Calculated properties

Q: What does PBEsol at r²SCAN's lattice give for C_Si–O_i in diamond cubic silicon (space group Fd-3m) (Cs-symmetric defect, net charge 0)?
A: The mean distance from O to 2 Si neighbours (for the defect's O, 64-site cell, one k-point) is 1.632 Å and the mean distance from C to 4 Si neighbours (for the defect's C, 64-site cell, one k-point) is 1.994 Å.

Q: What does r2SCAN meta-GGA give for O on C's site next to S on C's site in 4H-SiC (space group P63mc) (4H polytype, charge +1, C1 symmetry) (remark: may depend on the cell's size and k-points)?
A: The mean distance from O to 2 Si neighbours (for the defect's O) is 1.788 Å and the net spin moment is 1 μB.